Computed values

| crystal | space group | system | method | remark | E_form [eV per atom] |
|---|---|---|---|---|---|
| TaSi5C6 | P3m1 | - | DFT-PBE | - | -0.13 |
| InYAg2Se4 | I-4, No. 82 | - | DFT (LDA) | - | -0.65 |
| W2S3Se | - | two-dimensional structure | PET-MAD-S 1.6 (machine-learned potential) | - | -0.85 |
| In8P3As5 | Amm2, No. 38 | ordered Amm2 structure with 54% unlike-atom pairs | SevenNet-0 (machine-learned potential) | - | -0.22 |
| Al2NiB6 | C2/m, No. 12 | - | DFT-PBEsol | - | -0.04 |
| ZnTl3Cl5 | I4/mcm, No. 140 | - | DFT-PBEsol | - | -1.06 |
| GaBAs2 | P-6m2, No. 187 | - | rVV10 | - | 0.65 |
| SnFe2PbO6 | P4/mmm, No. 123 | - | DFT-PBEsol | - | -1.18 |
| CrMo5W2N8 | Pm, No. 6 | - | DFT-PBE | doubtful: it includes the strain energy of another functional's geometry | -0.36 |
| Mg2LiGe | F-43m | - | DFT-PBEsol | - | -0.14 |
| W3C | Pnma, No. 62 | - | DFT-PBEsol | - | 0.10 |
| VTaS5 | I4mm, No. 107 | - | DFT-PBE | - | -0.42 |
| Mo2VNa2O8 | P-1, No. 2 | - | PBE+U | - | -2.13 |
| Cr2LaSr2O7 | I4mm, No. 107 | - | PBE+U | - | -2.92 |
| SnSc2Se4 | I-4m2 | - | DFT-PBEsol | - | -1.23 |
| Ga4As3Sb | Amm2 | - | DFT-PBE | - | -0.28 |
| Bi2Sn3 | P-3m1, No. 164 | - | RPBE | doubtful: it includes the strain energy of another functional's geometry | 0.13 |
| HfGeSi2O8 | Pmmm | - | optB86b-vdW | doubtful: it includes the strain energy of another functional's geometry | -2.63 |
| AlGa2Sc3N6 | P3m1, No. 156 | - | AM05 | doubtful: it includes the strain energy of another functional's geometry | -1.37 |
| HgCaCl4 | P-4m2, No. 115 | - | PBEsol+D3(BJ) | doubtful: it includes the strain energy of another functional's geometry | -1.59 |
| Nb3TaP4 | C2/m, No. 12 | - | DFT-PBE | doubtful: it includes the strain energy of another functional's geometry | -0.62 |
| HgSiO3 | C2/m, No. 12 | - | MACE-MPA-0 (machine-learned potential) | - | -1.68 |
| In3AlO6 | R32 | R3 order with 38% unlike pairs | DFT-PBE | - | -1.88 |
| Ru2CoNiSi8 | P2/m | - | DFT (LDA) | - | -0.44 |